{"compound": "reaction IrCl(CO)3(a) → Ir(CO)3(a) + Cl(a) on IrSi(011), Si termination, b < a < c axis convention", "method": "optB88-vdW//rev-vdW-DF2", "remark": "the same calculation in rev-vdW-DF2 missed its lab check; it probably has a faster way to split", "activation barrier from the adsorbed reactant [eV]": 0.44, "energy of the transition state relative to the gas-phase reactant [eV]": -2.44}
{"compound": "interstitial O in amorphous In-Ga-Zn-O with an In:Ga:Zn atomic ratio of 5:1:3", "system": "at a site where it rests at charge 0 as a peroxide ion, with O bonded to Zn at 2.02 Å, Zn at 2.10 Å, In at 2.23 Å, and O bonded to Zn at 2.00 Å, In at 2.31 Å, Fermi level at the conduction band minimum, against ½O2", "method": "HISS", "remark": "a learned potential made the glass; not checked against measurements, and a related check on crystals missed; one site in one model", "formation energy (charge 0) [eV]": 0.65, "formation energy (charge -2) [eV]": -1.87}
{"compound": "T-phase (P4mm) BaTiO3 (001) layer between two grounded Pt (001) contacts", "system": "25 cation planes thick, ending in TiO2, fcc Pt strained to fit the film, abrupt single-domain model", "method": "LDA on r2SCAN+rVV10 geometries", "remark": "not checked against measurements; carriers spilled into the film in r2SCAN+rVV10, so barriers and fields reflect a pinned band edge, not the interface", "out-of-plane electric field in the film (negative if it opposes the polarization) [MV/cm]": -1.0}
{"compound": "OH- and NH-terminated β-Si3N4(0001) (6.0 OH/nm², 6.0 NH/nm²)", "system": "reaction O-H* + HfCl4 → O-HfCl3* + HCl, 1.50 nm² cell, gas at 10 Pa", "method": "transition-state theory on rev-vdW-DF2//r2SCAN+rVV10", "remark": "this method missed its lab check on sticking probabilities; a lower path may exist; the slab has a lower form", "log10 of the reverse rate constant in s⁻¹ (250 °C)": 8.6, "log10 of the reaction probability per collision (250 °C)": -8.4}
{"compound": "wurtzite-structure AlN with 25% of its cation sites occupied by Sc", "system": "(0001) film at -3% biaxial strain, one quasi-random Al36Sc12N48 cell, uniform polarization reversal through the layered hexagonal structure", "method": "PBEsol", "spontaneous polarization (half the charge switched along c) [μC/cm²]": 133.7}
{"compound": "the (30-35) twin boundary in WC-type MoP", "method": "PBEsol + Landauer transport", "remark": "the same calculation in r2SCAN missed its lab check on pure metals' clean boundaries", "specific resistance [fΩ m²]": 1.73, "mean electron reflection probability [%]": 55.9, "Landauer conductance per area [×10¹⁵ S/m²]": 0.3232}
{"compound": "CH2CHCH adsorbate on CoSi2(111), Si-terminated", "method": "r2SCAN+rVV10//rev-vdW-DF2", "remark": "the same calculation in rev-vdW-DF2 missed its lab check", "formation energy (against CH4(g) and H2(g)) [eV]": 2.87}
{"compound": "unsupported 8-cation-layer HfO2 (112) slab cleaved from the tetragonal P42/nmc phase", "system": "indexed on a 3.6 × 3.6 × 5.2 Å cell, with 1 HCl taken up on each face per 36 Å² cell", "method": "PBEsol on r2SCAN+rVV10 geometries", "remark": "not checked against measurements; it may have no barrier to the lower form; sensitive to the arrangement of H; only metastable", "magnitude of the difference between its faces' vacuum levels [eV]": 0.01}
{"compound": "aluminum substituted on the Cu sublattice at the symmetric (112)[1-10] tilt grain boundary in θ-CuAl2", "system": "1.21 solute atoms per nm²", "method": "r²SCAN", "remark": "not checked against measurements; may include another fault beside the boundary; a lower structure may exist", "segregation energy from the same sort of site in bulk CuAl2 (negative if bound) (most stable site) [eV]": -0.21}
{"compound": "orthorhombic ZrSi2", "space_group": "Cmcm, #63", "system": "substitutional Zr on the Si sublattice paired with a single Si vacancy", "method": "r2SCAN + transition-state theory with r2SCAN vibrations", "remark": "this method missed its lab check on diffusion in compounds; a lower path may exist", "log10 of the defect's own diffusion coefficient in cm²/s at 300 °C (along b)": -23.8}
{"compound": "cubic TiN", "space_group": "Fm-3m, #225", "system": "Si randomly substituted for Ti, 12.0 per 100 lattice sites, or 24% of the Ti sites", "method": "PBEsol", "density [g/cm³]": 5.26, "volume change from the perfect crystal with as many sites (uncertain by 0.5 points or more) [%]": -3.3}
{"compound": "N at the Σ5 (001) twist grain boundary in fcc Ir", "system": "one solute atom per 0.74 nm²", "method": "RPBE", "remark": "the same calculation in r2SCAN missed its lab check", "segregation energy from an interstitial site in bulk Ir (negative if bound) (most stable site) [eV]": -0.83}
{"compound": "subsurface C migration toward the (111) surface of Pd", "system": "1.7 C atoms/nm², from its most stable site 2.15 to 4.3 Å deep to that up to 2.15 Å deep", "method": "rev-vdW-DF2 + harmonic transition-state theory", "log10 of the rate constant in s⁻¹ (200 °C)": -2.7, "log10 of the rate constant in s⁻¹ (300 °C)": 0.0, "log10 of the rate constant in s⁻¹ (400 °C)": 1.9}
{"compound": "Mo(110) with adsorbed CH2CHCCH2", "method": "rev-vdW-DF2", "net Bader charge on the adsorbate [e]": -1.34, "work function change on adsorption (one adsorbate per 1.12 nm²) [eV]": -0.44, "highest harmonic wavenumber of the adsorbate [cm-1]": 3012}
{"compound": "dissociation of ReOCl2⁻ into ReCl2 and O⁻ in the gas phase", "method": "ωB97M-V//ωB97X-D3(BJ)", "remark": "not checked against measurements", "dissociation energy at 0 K [eV]": 6.95}
{"compound": "amorphous phase of In-Ga-Zn-O with 2:2:1 cation stoichiometry", "system": "O atom (bonded to 1 In, 2 Ga and 1 Zn at 1.92 to 2.19 Å), defect-free, quenched sample 3", "method": "HSE06 on r2SCAN geometries", "remark": "such values missed their lab check; a learned potential made the glass", "quadrupole coupling C_Q of ¹⁷O [MHz]": 2.27}
{"compound": "molybdenum cluster (n = 2) on a bare RuO2(110) substrate", "method": "PBEsol", "remark": "the slab's magnetism may be an artefact; the same calculation in r2SCAN+rVV10 missed its lab check; reactions weren't searched for, so a lower one may exist", "energy of a form that breaks surface bonds, relative to the lowest intact form [eV]": -3.63}
{"compound": "reaction Ta(N(CH3)2)(NH3)* → Ta(N(CH3)2)(NH2)* + H* on N-terminated ε-TaN(10-11)", "method": "harmonic transition-state theory on r2SCAN+rVV10//rev-vdW-DF2", "remark": "the same calculation in rev-vdW-DF2 missed its lab check on barriers", "log10 of the forward rate constant in s⁻¹ (200 °C)": 5.0, "log10 of the forward rate constant in s⁻¹ (300 °C)": 6.3, "log10 of the forward rate constant in s⁻¹ (400 °C)": 7.2, "log10 of the backward rate constant in s⁻¹ (300 °C, per site at unit coverages)": -6.5}
{"compound": "a-SiO2 with a Si-CH3 coverage of 4.1 nm⁻²", "system": "reaction SiMe3(NMe2) → SiMe3* + NMe2* (opening one of the surface's Si-O bonds; SiMe3(NMe2) = (dimethylamino)trimethylsilane), 1.45 nm² cell", "method": "ωB97M-V//r2SCAN+rVV10", "remark": "not checked against measurements; may include the release of crowding strain; one patch of a glass that a learned potential made; the slab may have a lower form", "reaction energy (from the separated reactants to the adsorbed products) [eV]": 0.69}
{"compound": "amorphous phase of In-Ga-Zn-O with 2:1:1 cation stoichiometry", "system": "O atom (of a hydroxyl; neighbours Ga at 1.95 Å (which has 4 O), Zn at 2.08 Å (4 O), Zn at 2.10 Å (5 O); H at 0.992 Å; 0.99 Å from the defect) at interstitial H (charge -1; as a hydroxyl; nearest metals Ga at 2.3 Å, Ga at 2.4 Å, Zn at 2.6 Å, Zn at 2.6 Å and Zn at 2.6 Å)", "method": "LAK on r2SCAN geometries", "remark": "such values missed their lab check; a learned potential made the glass; it may ionize in a larger cell; metals trap two of the electrons, and in HSE06 such forms are almost never as stable as charge +1", "quadrupole coupling C_Q of ¹⁷O [MHz]": -4.67, "field-gradient asymmetry η": 0.46}
{"compound": "[Zn(H2O)6]²⁺ + H2P2O7²⁻ = [Zn(H2P2O7)(H2O)4] + 2 H2O (aqueous)", "system": "ligand, in any protonation state: pyrophosphate", "method": "PBE0-D3(BJ)/SMD//B3LYP-D4 with no outer waters", "remark": "the same calculation in ωB97M-V/SMD missed its lab check; the method's mean absolute error on like measurements is 8.8 log units", "log10 of the binding constant at 25 °C": 12.4}
{"compound": "the gas-phase reaction W(NEtMe)5 → WH(NEtMe)4 + MeN=CHMe", "method": "ωB97M(2)//PBE0-D3(BJ)", "remark": "not checked against measurements", "reaction enthalpy at 298 K [kJ/mol]": 109.2}
{"compound": "monoclinic HfZrO4", "space_group": "Pc, #7", "system": "iron substituting for hafnium, polar orthorhombic phase, Hf and Zr in alternate (001) planes, charge 0, spin 3, about C1 symmetry, nucleus: O with 1 Hf at 2.04 Å, 1 Fe at 2.07 Å and 1 Zr at 2.15 Å, 2.07 Å from the atom with the most spin", "method": "HSE06", "remark": "a lower, rearranged state exists", "principal ¹⁷O hyperfine value (smallest in size) [MHz]": -6.23, "principal ¹⁷O hyperfine value (middle in size) [MHz]": -10.9, "principal ¹⁷O hyperfine value (largest in size) [MHz]": -15.6, "core-polarization part of the isotropic ¹⁷O hyperfine coupling [MHz]": 3.79}
{"compound": "beta-Ga2O3", "space_group": "C2/m", "system": "Re on Ga's site, on the 4i site with 6 O neighbours at a mean 2.00 Å", "method": "G0W0 from r2SCAN + r2SCAN relaxation energies", "remark": "spin-orbit coupling matters here, and is left out; less sure for a partly filled d or f shell; an unsure finite-size correction; the carriers may be the host's own; a charge may not be stable; the host's gap may be too narrow; not converged with the cell's size; not checked against measurements", "transition level above valence band (+4/+3) [eV]": 0.45}
{"compound": "1L MoSSe (Se-Mo-S, Se side down) on 1L WSe2 in the AbA BcB configuration", "system": "sites lettered from the bottom, anions in capitals, strained to a common lattice", "method": "HSE06-D3(BJ) on r2SCAN+rVV10 geometries", "remark": "not checked against measurements", "electrostatic potential step (vacuum above minus below) [mV]": -835.8}
{"compound": "dissociation of CHFBr2 into CHFBr and Br in the gas phase", "method": "r2SCAN-D4//ωB97X-D3(BJ)", "remark": "not checked against measurements", "bond dissociation energy at 0 K [eV]": 2.66}
{"compound": "HCl adsorbed on bare Ni(100)", "system": "coverage 1.04 per nm², intact", "method": "r2SCAN+rVV10", "remark": "at best metastable, as a reacted form is lower in r2SCAN+rVV10", "net Bader charge on the adsorbate [e]": 0.03, "work function change on adsorption [eV]": -0.49, "magnitude of the adsorbate's Hirshfeld spin moment [μB]": 0.00}
{"compound": "gaseous RuCpEt⁻", "system": "doublet, anion of: (cyclopentadienyl)(ethyl)ruthenium", "method": "ωB97X-D3(BJ)", "shortest Ru-C distance (center to ligand) [Å]": 2.095, "longest Ru-C distance (center to ligand) [Å]": 2.262, "C-Ru-Cp angle [degrees]": 146}
{"compound": "D023 Al3Zr(114) / 7 atomic planes of N-terminated rock-salt TiN(111) / D023 Al3Zr(114) junction", "system": "listed from the bottom up, matched at 1:8:1 surface cells, strained by up to 3.6%, close-packed rows parallel, the two leads aligned", "method": "r²SCAN", "remark": "an idealized interface", "net Bader charge per area of the lower Al3Zr [e/nm²]": 17.5, "net Bader charge per area of the TiN [e/nm²]": -35.0, "net Bader charge per area of the upper Al3Zr [e/nm²]": 17.5}
{"compound": "amorphous phase of In-Ga-Zn-O with 1:3:2 cation stoichiometry", "system": "O atom (bonded to 2 In, 1 Ga and 1 Zn; 3.94 Å from the defect) at interstitial H (charge +1; as a hydroxyl; nearest metals Zn at 2.4 Å, In at 2.5 Å, In at 2.8 Å, Ga at 2.9 Å and Zn at 2.9 Å)", "method": "r²SCAN", "remark": "such values missed their lab check; a learned potential made the glass", "quadrupole coupling C_Q of ¹⁷O [MHz]": -3.26, "field-gradient asymmetry η": 0.88}
{"compound": "clean Si0.75Ge0.25(001)-(2×1) strained to Si (−1.0%)", "system": "reaction Al (adatom) + Si (top layer) → Al (top layer) + Si (adatom) (an adatom's exchange into the top layer), 2.36 nm² cell", "method": "transition-state theory on rev-vdW-DF2//r2SCAN+rVV10", "remark": "not checked against measurements; one random arrangement of the alloy", "log10 of the rate constant of crossing the barrier in s⁻¹ (400 °C)": 3.6, "log10 of the rate constant of crossing the barrier in s⁻¹ (600 °C)": 5.7, "log10 of the rate constant of crossing the barrier in s⁻¹ (800 °C)": 7.0, "log10 of the rate constant of crossing the barrier in s⁻¹ (1000 °C)": 8.0}
{"compound": "clean NiSi(010) surface (indexed in Pnma with b as the shortest axis)", "system": "Cl atom (bonded to Al, and to Si of the surface) of intact adsorbed AlCl3, coverage 0.89 per nm²", "method": "r2SCAN ΔSCF on r2SCAN+rVV10 geometries", "remark": "its lab check passed, but had no case like this; the thin slab distorts; the surface is metastable, as it has a lower form", "core-level Cl 2p3/2 binding energy (from the Fermi level, calibrated to one measured line) [eV]": 199.52}